{"formula": "HfS3", "sg": "P21/m", "xc": "r2SCAN+D4", "total magnetic moment per atom [μ_B/atom]": 0.00}
{"formula": "La4Ti5Si4O22", "sg": "C2/m", "xc": "HSE06 hybrid DFT", "remark": "the magnetic order is undecided", "total magnetic moment per atom [μ_B/atom]": 0.06}